DFT results

When a (010)-oriented surface of LiInF4 (lithium indium fluoride) (No. 60) (against: InP) is calculated with band alignment (HSE06, as a correction to r²SCAN), the HSE06 conduction band offset relative to InP is 0.23 eV, the E_v(InP) − E_v at the HSE06 level is 5.05 eV and the HSE06 min(CBO, VBO) vs. InP is 0.23 eV.